First-principles data

optB88-vdW//rev-vdW-DF2 gives the reaction Ti(CH3CH(CH3)O)4(g) + 1/2 [AlCl3]2(g) + 7/2 H2(g) → TiAl(s) + 4 CH3CH(CH3)OH(g) + 3 HCl(g) (remark: this method missed its lab check, putting depositions too far uphill) an electronic reaction energy of 7.78 eV, a reaction free energy with each gas at 1 bar (200 °C) of 6.36 eV, a reaction free energy with each gas at 1 bar (300 °C) of 6.01 eV and a reaction free energy with each gas at 1 bar (400 °C) of 5.67 eV.
rev-vdW-DF2 predicts that the reaction TaBr5(g) + 7 SiH2Cl2(g) → TaSi2(s) + 5/2 SiHCl3(g) + 5/2 SiH2Br2(g) + 13/2 HCl(g) (remark: this method missed its lab check, putting depositions too far uphill) has an electronic reaction energy of 3.41 eV, a reaction free energy with each gas at 1 bar (200 °C) of 1.36 eV, a reaction free energy with each gas at 1 bar (300 °C) of 0.96 eV and a reaction free energy with each gas at 1 bar (400 °C) of 0.56 eV.
optB88-vdW//rev-vdW-DF2 predicts that the reaction Ru(PF3)5(g) + 5/3 O3(g) → Ru(s) + 5 POF3(g) (remark: this method missed its lab check, putting depositions too far uphill) has an electronic reaction energy of -13.77 eV, a reaction free energy with each gas at 1 bar (200 °C) of -15.25 eV, a reaction free energy with each gas at 1 bar (300 °C) of -15.55 eV and a reaction free energy with each gas at 1 bar (400 °C) of -15.83 eV.
optB88-vdW//rev-vdW-DF2 predicts that the reaction MoH2Cp2(g) + 5 HCHO(g) → Mo(s) + 5 C2H2(g) + 5 CO(g) + 6 H2(g) (remark: this method missed its lab check, putting depositions too far uphill) has an electronic reaction energy of 12.21 eV, a reaction free energy with each gas at 1 bar (200 °C) of 3.94 eV, a reaction free energy with each gas at 1 bar (300 °C) of 2.49 eV and a reaction free energy with each gas at 1 bar (400 °C) of 1.03 eV.
optB88-vdW//rev-vdW-DF2 gives the reaction Co(Me-amd)2(g) + Al(N(CH3)2)3(g) → CoAl(s) + 3 CH3NCH2(g) + 2 CH3CN(g) + C2H4(g) + 2 HCN(g) + 9/2 H2(g) (Me-amd: N,N'-dimethylacetamidinate) (remark: this method missed its lab check, putting depositions too far uphill) an electronic reaction energy of 8.03 eV, a reaction free energy with each gas at 1 bar (200 °C) of -0.58 eV, a reaction free energy with each gas at 1 bar (300 °C) of -2.06 eV and a reaction free energy with each gas at 1 bar (400 °C) of -3.54 eV.
r2SCAN+rVV10//rev-vdW-DF2 predicts that the reaction Rh(hfac)(CO)2(g) + 1/2 Si2H6(g) → Rh(s) + SiH3OC(CF3)(CHC(CF3)(O))(g) + 2 CO(g) (hfac: hexafluoroacetylacetonate) (remark: this method missed its lab check, putting depositions too far uphill) has an electronic reaction energy of 0.97 eV, a reaction free energy with each gas at 1 bar (200 °C) of -0.19 eV, a reaction free energy with each gas at 1 bar (300 °C) of -0.42 eV and a reaction free energy with each gas at 1 bar (400 °C) of -0.64 eV.
rev-vdW-DF2 gives the reaction Ti(N(CH3)2)4(g) + 3 [Al(CH3)2Cl]2(g) + 5/2 H2(g) → Al3Ti(s) + 3 Al(CH3)Cl2(g) + 4 CH3NCH2(g) + 9 CH4(g) (remark: this method missed its lab check, putting depositions too far uphill) an electronic reaction energy of 3.39 eV, a reaction free energy with each gas at 1 bar (200 °C) of -2.73 eV, a reaction free energy with each gas at 1 bar (300 °C) of -3.97 eV and a reaction free energy with each gas at 1 bar (400 °C) of -5.18 eV.
r2SCAN+rVV10//rev-vdW-DF2 predicts that the reaction Ir(CH2CHCHCH2)Cp(g) + 47/2 N2O(g) → Ir(s) + 9 CO2(g) + 47/2 N2(g) + 11/2 H2O(g) (remark: this method missed its lab check, putting depositions too far uphill) has an electronic reaction energy of -59.82 eV, a reaction free energy with each gas at 1 bar (200 °C) of -70.48 eV, a reaction free energy with each gas at 1 bar (300 °C) of -72.50 eV and a reaction free energy with each gas at 1 bar (400 °C) of -74.55 eV.
r2SCAN+rVV10//rev-vdW-DF2 predicts that the reaction Ru(tmm)(CO)3(g) + 6 Al(CH3)3(g) → RuAl6(s) + CH3CCH(g) + 1/2 C2H2(g) + 3 CO(g) + 1/2 H2(g) + 18 CH3(g) (tmm: trimethylenemethane) (remark: this method missed its lab check, putting depositions too far uphill) has an electronic reaction energy of 32.21 eV, a reaction free energy with each gas at 1 bar (200 °C) of 20.00 eV, a reaction free energy with each gas at 1 bar (300 °C) of 17.85 eV and a reaction free energy with each gas at 1 bar (400 °C) of 15.72 eV.
RPBE//rev-vdW-DF2 predicts that the reaction 2 Ru(chd)(CO)3(g) + 3/2 Si2H6(g) → Ru2Si3(s) + 2 C6H6(g) + 6 CO(g) + 13/2 H2(g) (chd: 1,3-cyclohexadiene) (remark: this method missed its lab check, putting depositions too far uphill) has an electronic reaction energy of 1.16 eV, a reaction free energy with each gas at 1 bar (200 °C) of -6.39 eV, a reaction free energy with each gas at 1 bar (300 °C) of -7.76 eV and a reaction free energy with each gas at 1 bar (400 °C) of -9.13 eV.
optB88-vdW//rev-vdW-DF2 predicts that the reaction 3/2 RuSi(s) + Ru(chd)(CO)3(g) → 3/2 SiO2(s) + 5/2 Ru(s) + 7 C(s) + 2 CH4(g) (chd: 1,3-cyclohexadiene) (remark: this method missed its lab check, putting depositions too far uphill) has an electronic reaction energy of -9.70 eV, a reaction free energy with each gas at 1 bar (200 °C) of -9.60 eV, a reaction free energy with each gas at 1 bar (300 °C) of -9.58 eV and a reaction free energy with each gas at 1 bar (400 °C) of -9.54 eV.
RPBE//rev-vdW-DF2 gives the reaction WOCl4(g) + 5/3 Si3H8(g) → WSi2(s) + 2 SiCl2(g) + SiO(g) + 20/3 H2(g) (remark: this method missed its lab check, putting depositions too far uphill) an electronic reaction energy of 1.15 eV, a reaction free energy with each gas at 1 bar (200 °C) of -3.08 eV, a reaction free energy with each gas at 1 bar (300 °C) of -3.87 eV and a reaction free energy with each gas at 1 bar (400 °C) of -4.67 eV.
RPBE//rev-vdW-DF2 predicts that the net reaction Rh(CH2CHCH2)3(g) + Al(CH3)3(g) = RhAl(s) + 2CH3CHCH2(g) + 3C2H4(g) (remark: this method missed its lab check, putting depositions too far uphill) has an electronic reaction energy of -2.38 eV, a reaction free energy with each gas at 1 bar (200 °C) of -4.52 eV, a reaction free energy with each gas at 1 bar (300 °C) of -4.95 eV and a reaction free energy with each gas at 1 bar (400 °C) of -5.36 eV.
r2SCAN+rVV10//rev-vdW-DF2 gives the reaction 3 Ir(CH2CHCH2)(CO)3(g) + 5/3 Si3H8(g) → Ir3Si5(s) + 3 CH3CHCH2(g) + 9 CO(g) + 31/6 H2(g) (remark: this method missed its lab check, putting depositions too far uphill) an electronic reaction energy of -2.01 eV, a reaction free energy with each gas at 1 bar (200 °C) of -9.90 eV, a reaction free energy with each gas at 1 bar (300 °C) of -11.43 eV and a reaction free energy with each gas at 1 bar (400 °C) of -12.94 eV.
r2SCAN+rVV10//rev-vdW-DF2 gives the net reaction PtCl2(CO)2(g) + 2SiH4(g) = PtSi(s) + SiCl2(g) + 2CO(g) + 4H2(g) (remark: this method missed its lab check, putting depositions too far uphill) an electronic reaction energy of -0.29 eV, a reaction free energy with each gas at 1 bar (200 °C) of -2.93 eV, a reaction free energy with each gas at 1 bar (300 °C) of -3.43 eV and a reaction free energy with each gas at 1 bar (400 °C) of -3.93 eV.
optB88-vdW//rev-vdW-DF2 predicts that the reaction Co(CO)3(NO)(g) + 2 SiH3N(CH3)2(g) → CoSi2(s) + CH3NCH2(g) + HCN(g) + 4 CO(g) + 6 H2(g) + 1/2 N2(g) (remark: this method missed its lab check, putting depositions too far uphill) has an electronic reaction energy of 4.59 eV, a reaction free energy with each gas at 1 bar (200 °C) of -2.32 eV, a reaction free energy with each gas at 1 bar (300 °C) of -3.52 eV and a reaction free energy with each gas at 1 bar (400 °C) of -4.73 eV.